{"compound": "Sn6SiS4O4", "space_group": "F-43m, No. 216", "method": "HSE03", "calculated band gap [eV]": 0.4}
{"compound": "defect chalcopyrite ZnIn2Se4", "measured": "band gap 1.82 eV (defect chalcopyrite, 298 K)", "method": "DFT (LDA)", "calculated band gap [eV]": 0.9}
{"compound": "Pb3CdSnS5", "space_group": "R3m, No. 160", "system": "+1% [0001] uniaxial strain", "method": "DFT-HSE06", "calculated band gap [eV]": 0.7}
{"compound": "Sc3S4", "space_group": "C2/m, No. 12", "method": "DFT-PBEsol", "calculated band gap [eV]": 0.0}
{"compound": "ordered Ga0.5Al0.5P0.25Sb0.25As0.5", "space_group": "Fmm2, No. 42", "method": "DFT-PBEsol", "calculated band gap [eV]": 0.7}
{"compound": "Rb2SeCl6", "space_group": "Fm-3m, No. 225", "method": "DFT-HSE06", "calculated band gap [eV]": 3.2}
{"compound": "MgSnS2", "space_group": "P63mc, No. 186", "method": "rVV10", "calculated band gap [eV]": 1.1}
{"compound": "MgY2ZrN4", "space_group": "I-42m", "system": "on the lattice of MgIn2ZrN4", "method": "DFT-HSE06", "calculated band gap [eV]": 2.9}